Q: What does r2SCAN give for Ca<sub>2</sub>Ir<sub>2</sub>GaGe<sub>3</sub> (Cm, monoclinic)?
A: The C11 is 108 GPa, the C12 is 46.9 GPa, the C13 is 28.7 GPa, the C22 is 185 GPa, the C23 is 96.8 GPa and the C33 is 104 GPa.

Task: estimate the r2SCAN+U result for Bi<sub>2</sub>NiSnO<sub>6</sub> (P2<sub>1</sub>/c, monoclinic).
Answer: C44 85.5 GPa, C55 72.4 GPa, C66 52.7 GPa, C15 3.4 GPa, C25 1.2 GPa and C35 1.4 GPa